First-principles data

| Crystal | Symmetry | System | Method | Remark | Result |
|---|---|---|---|---|---|
| TaNaSe₂ | P-6m2 | - | PET-OMat-S+D3(BJ) (machine-learned potential) | - | average lattice thermal conductivity at 300 K 6.276 W/m·K; in-plane (⊥ c) lattice thermal conductivity at 300 K 7.576 W/m·K; lattice thermal conductivity κ_L along c at 300 K 3.677 W/m·K; average lattice thermal conductivity of the isotopically pure crystal at 300 K 6.375 W/m·K |
| Cs3Rb5Se4 | Pm | - | PBEsol | doubtful | hole effective mass (harmonic mean over directions) 1.600 m0 |
| Zn₂NiSi | I-4m2 | lattice fixed to that of NiCu₂Si | r²SCAN | - | magnetic moment 0.0 μB/atom |
| GeH₃Cl | Cmc2₁ | pressurized to 6 GPa | HISS | - | calculated electronic band gap 6.3 eV |
| Pb3GeO6 | R-3 | - | PBEsol | - | elastic Debye temperature θ_D 318.8 K |
| Ga₂SrS₄ | I422 | - | r²SCAN | - | hole effective mass (harmonic mean over directions) 0.867 m0; ω_max(Γ) of the simulation cell 401.6 1/cm |
| Sc3Hf2AlRh6 | Immm | -2.4% biaxial strain in the (010) plane | PBEsol | without LO-TO splitting | highest-frequency Γ mode without LO–TO splitting 282 1/cm |
| MoNbVP₃ | R3 | +1.6% biaxial (0001) strain at constant perpendicular cell length | HSE06 | - | min. optical phonon freq. at Γ (imag. as negative) 203.1 1/cm |